Computed values

The reaction Ta-O + HCl → Ta-Cl + H-O of one molecule with one Ta-O bond in vitreous Ta2O5 (product state for one 1.89 Å Ta–O bond chosen for a low-energy transition state, attacked Ta bonded to 5 O, leaving O bonded to 2 Ta with a bond angle of 160°) was studied in r2SCAN+rVV10 (remark: a learned potential made the glass; the attacked bond doesn't fully break), where its d(Ta–O) between the attacked and leaving atoms equals 2.07 Å, its internuclear distance r between the attacked tantalum and the chlorine of the attacking molecule equals 2.40 Å, its interatomic distance between the reacting molecule's Cl and the migrating H equals 3.78 Å and its distance between the leaving-group oxygen and the transferring hydrogen equals 0.98 Å.